Formula & Symmetry & Case & Method & Remark & Electron work function [eV] \\
\hline
intermetallic TaNi$_{4}$Ga(100) surface & No. 12 & 8.5 Å thin film & HISS & doubtful: the k-mesh, or the interpolation on it, may be too coarse & 4.74 \\
intermetallic ZrPdIn$_{2}$(001) surface & No. 63 & 13.9 Å thin film & r²SCAN & - & 4.16 \\
Ni$_{3}$Nb$_{2}$Si Laves phase(10$\bar{1}$0) surface & - & 8.3 Å thin film & r²SCAN & - & 4.17 \\
intermetallic HfNbAg(100) surface & No. 129 & 8.5 Å thin film & HSEsol+SOC & - & 3.71 \\
intermetallic RhNiCu$_{2}$(100) surface & No. 119 & 7.3 Å thin film & r²SCAN & doubtful & 4.84 \\
NiSeS(001) surface & No. 198 & 11.3 Å thin film & r²SCAN+rVV10 & - & 4.98 \\
Ca$_{2}$PtP (calcium platinum phosphide) & No. 38 & (010)-oriented surface, 6.4 Å thin film & r²SCAN & - & 3.57 \\
Fe$_{2}$CaSiP(100) surface & No. 107 & 5.8 Å thin film & GGA-PBEsol & - & 3.90 \\
intermetallic NbWMo & - & slab cut parallel to the (110) plane, approximately 8 Å in thickness, {10-10}-oriented in the parent hexagonal frame, cobalt in place of the outermost tungsten & MS-PBEl & - & 3.61 \\
WMo$_{2}$O$_{6}$ (tungsten molybdenum oxide) & No. 136 & (001)-oriented surface, 16.2 Å thin film & GGA-PBEsol & - & 3.76 \\
BaInGe (barium indium germanide) & No. 156 & (11$\bar{2}$0)-oriented surface, 6.8 Å thin film & GGA-PBEsol & - & 3.34 \\
Pt2Au & I4/mmm & (110) surface, 9.9 Å film & BEEF-vdW & - & 5.76 \\
Ir3Pt & P4/mmm & (110) surface, 9.6 Å film & GGA-PBEsol & - & 5.67 \\
intermetallic La$_{3}$In$_{2}$Ga$_{2}$(001) surface & No. 12 & 7.8 Å thin film & r²SCAN+SOC & - & 3.18 \\
intermetallic TiNi$_{3}$Zn$_{2}$(110) surface & No. 123 & 3.8 Å thin film & r²SCAN & - & 4.21 \\
intermetallic CaMgBi(100) surface & No. 139 & 6.8 Å thin film & v2-sregTM & - & 3.65 \\
intermetallic MgIn$_{2}$(10$\bar{1}$0) surface & No. 189 & 19.4 Å thin film & SG4 & - & 3.64 \\
CaInF$_{6}$ (calcium indium fluoride) & No. 225 & (001)-oriented surface, 4.3 Å thin film & r²SCAN+D3(BJ) & - & 9.66 \\
TiSnPt$_{2}$Se$_{8}$ (titanium tin platinum selenide) & - & iron on the platinum site (site 1 of 2) in a sheet, site fraction 1/6 & GGA-PBEsol & - & 5.40 \\
NaZrS$_{2}$ (sodium zirconium sulfide) & No. 166 & (11$\bar{2}$0)-oriented surface, 9.1 Å thin film & DFT-LDA & - & 3.51 \\
LaZrCu & Cmcm & (001) surface, 12.3 Å film & SOGGA & - & 3.41 \\
intermetallic RuCoCu$_{2}$(110) surface & No. 123 & 3.5 Å thin film & r²SCAN & doubtful & 4.70 \\
intermetallic MoNi$_{2}$(001) surface & No. 63 & 4.2 Å thin film & MS1 & - & 4.79 \\
BaCu$_{2}$Sb$_{2}$ (barium copper antimonide) & No. 129 & (100)-oriented surface, 6.9 Å thin film & HISS & - & 4.15 \\